Calculated properties

- C6H14N4O4Te2 (P-1): HSE06+D3(BJ) (remark: doubtful: it includes the strain energy of another functional's geometry) formation energy -0.35 eV per atom
- HfZnN2 (P3m1): vdW-DF-C09 formation energy -1.38 eV per atom
- MoSnS2Te2 (P-6m2): PET-OMat-S (machine-learned potential) (remark: doubtful: it includes the strain energy of another functional's geometry) formation energy -0.18 eV per atom
- ReNi7 (Fm-3m): DFT-LDA (remark: doubtful: it includes the strain energy of another functional's geometry) formation energy 0.06 eV per atom